Computed values

r2SCAN+rVV10 with HSE06 band edges run on AcCl₃ in P6₃/m, H interstitial, defect formation energy minimized over growth conditions finished: energy of formation for net charge +1 with the electron chemical potential at the VBM = -1.02 eV, energy of formation for net charge 0 with the electron chemical potential at the VBM = 3.06 eV, energy of formation for net charge -1 with the electron chemical potential at the VBM = 6.80 eV
r2SCAN+rVV10 run on InAgTeSe (11-20) surface in R3m, terminated by InAgTeSe over InAgTeSe finished: change in distance of the outermost Se atoms from the slab midplane on relaxation = -0.47 Å, change in distance of the outermost In atoms from the slab midplane on relaxation = -0.82 Å, change in distance of the outermost Te atoms from the slab midplane on relaxation = 0.77 Å, change in distance of the outermost Ag atoms from the slab midplane on relaxation = -0.68 Å
r²SCAN run on CrNa₂O₄ (001) surface in Cmcm, terminated by half a layer of Na over O finished: surface formation energy = 0.43 J/m2
r2SCAN with HSE06 band edges run on Al₂S₃ in I4₁/amd, Al-on-S antisite, site multiplicity 16, Wyckoff letter h, frac. coords 0 0.02 0.41 (remark: further charges may be stable) finished: number of unpaired electrons in the +3 charge state = 0.00, number of unpaired electrons in the +1 charge state = 0.00, number of unpaired electrons in the -1 charge state = 2
r²SCAN run on V₄NiS₈ (20-1) surface in C2/m, terminated by Ni over S, 2 S, S and V, from the bulk band edges finished: ionisation energy = 4.54 eV
r2SCAN with HSE06 band edges run on AgKO in I4/mmm, Nd substitutional on Ag, defect formation energy minimized over growth conditions (remark: further charges may be stable) finished: formation energy (EF = Eg/2) = 4.80 eV
r2SCAN+rVV10 run on BN (0001) surface in P6₃/mmc, terminated by BN over BN finished: surface formation energy = 0.16 J/m2
r²SCAN run on BaB₁₂H₁₂ (10-10) surface in P31c, terminated by H (out of BH₂) over half a layer of H, BH (out of BH₂) and BH finished: surface formation energy = 0.16 J/m2
HSE06 run on Al₃GaP₄ in P-43m, Mg substitutional on Ga finished: (0/-) CTL above the VBM = 0.12 eV, (0/-) CTL below the CBM = 2.19 eV
r2SCAN+U run on Tutton salt Cs₂Mn(SO₄)₂·6H₂O (010) surface, terminated by O over OH finished: change in distance of the outermost O atoms from the slab midplane on relaxation = -0.02 Å
r2SCAN with HSE06 band edges run on Ag₂SrBaTe₂F₂ in P4mm, K substitutional on Ba finished: (0/-) CTL above the VBM = 0.07 eV, (0/-) CTL below the CBM = 2.22 eV
r²SCAN run on CaZn2 in Imma finished: volume = 20.6 Å^3/atom
HSE06 run on LuNb₀.₉Ta₀.₁O₄ in C2/c, randomly substituted solid solution finished: bandgap to the lowest conduction state at the zone-edge wave vector (0, 1, 0) = 5.28 eV, conduction band edge near k = (0.01, 0.2, 0.35) relative to the VBM = 5.30 eV, conduction band edge near k = (0.2, 1, −0.14) relative to the VBM = 5.40 eV, conduction band edge near k = (0.59, 0, −0.61) relative to the VBM = 5.59 eV
r2SCAN with HSE06 band edges run on Sc₂YN₃ in P-3m1, Co substitutional on Sc, defect formation energy minimized over growth conditions finished: formation energy (EF = Eg/2) = 2.79 eV
r²SCAN run on AlPO4 in P6222, (10-10) surface, ending in half a plane of AlP over 2 O finished: change in distance of the outermost Al atoms from the slab midplane on relaxation = -1.44 Å, change in distance of the outermost P atoms from the slab midplane on relaxation = -0.01 Å
r2SCAN+rVV10 with HSE06 band edges run on Cs₂Te₂ in Pbam, Cs vacancy (remark: further charges may be stable) finished: E_ZPL (electron capture, initial charge 0) = 1.38 eV, relaxation energy for electron capture in charge state 0 = 0.29 eV, ⟨ħω⟩ (e⁻ capture, initial q = 0) = 14 meV, lower bound on the Huang–Rhys factor S for electron capture in charge state 0 = 20.6, classical nonradiative multiphonon (NMP) barrier for electron capture in charge state 0 = 1.04 eV, photoluminescence peak energy for radiative recombination of a conduction-band electron with the defect in charge state 0 = 1.09 eV
r2SCAN with HSE06 band edges run on enargite-type Cu₃SbS₄, N substitutional on S, at (0, 0.83, 0.11) on Wyckoff site 2a, growth optimized to form this defect (remark: further charges may be stable) finished: formation energy (EF = Eg/2) = 3.42 eV
HSE06 run on wurtzite ZnO in P6₃mc, Sn substitutional on Zn neighboring a Sn substitutional on Zn (remark: Sn_Zn–Sn_Zn(+4) may not be converged) finished: total magnetization for charge state q = +4 = 0 μB
r2SCAN with HSE06 band edges run on SiC in P3m1, B substitutional on C, Wyck. 1b, frac. coords. 1/3 2/3 0.35 (remark: further charges may be stable) finished: full width at half maximum of the emission band at 300 K for electron capture at charge 0 = 0.36 eV
r²SCAN run on Mg2Pd4Ga3 in C2/m, (20-3) surface, ending in Ga over Pd finished: directionally averaged tensile surface stress = 2.2 N/m
r²SCAN run on Pr2Ni2Sn in Immm, (101) surface, ending in half a plane of Ni over Pr finished: work function φ = 3.45 eV
r2SCAN with HSE06 band edges run on SrB2S4 in P21/c, Sr vacancy, in the growth that favours it most finished: formation energy (EF = Eg/2) = -0.12 eV
r2SCAN with HSE06 band edges run on BaZrN2 in P4/nmm, Ba on Zr's site finished: FWHM at 300 K of the luminescence from hole capture by a centre of charge -2 = 0.40 eV
r²SCAN run on PdP2 in C2/c, (110) surface, ending in half a plane of P over Pd finished: work function φ = 4.55 eV